{"compound": "Ti3VC2P2", "space_group": "P3m1", "method": "HSE06", "D(E) averaged from about 0.4 eV below to about 0.4 eV above EF [states/eV per atom]": 0.330}
{"compound": "TiV2C (010)", "space_group": "Cmcm", "system": "13.0 Å thick", "method": "PBEsol", "electron work function [eV]": 4.00}
{"compound": "YScGa (100)", "space_group": "Pnma", "system": "7.6 Å thick", "method": "PBEsol", "D(E) averaged from about 0.2 eV below to about 0.2 eV above EF [states/eV per atom]": 1.053}
{"compound": "HgZnSeTe", "space_group": "P3m1", "system": "neutral Te self-interstitial (Te_i), calculated in a cell of 32 atoms", "method": "MN12-SX", "theoretical HOMO-LUMO energy gap ΔEHL [eV]": 0.098}
{"compound": "ordered CsI1.5Br0.5", "space_group": "Cm", "method": "CAM-B3LYP", "Debye temperature from elastic constants [K]": 62.79}
{"compound": "InAu7Ge2", "space_group": "I4/mmm", "method": "HSE06", "theoretical E_gap [eV]": 0.00}
{"compound": "ScZnIn2", "space_group": "P4/mmm", "system": "neutral In vacancy defect (Vac_In), calculated in a cell of 32 atoms", "method": "PBEsol", "D(E) averaged from about 0.4 eV below to about 0.4 eV above EF [states/eV per atom]": 0.461}
{"compound": "PdAu", "system": "thin (100)-oriented layer, ~9 Å slab cut parallel to {0001} of the hexagonal parent structure, with Cu occupying the outermost Au sites", "method": "r2SCAN", "electron work function [eV]": 4.92}